First-principles data

Q: What does DFT-PBE give for Cd3STe2 in Cm?
A: The calculated band gap is 0.27 eV.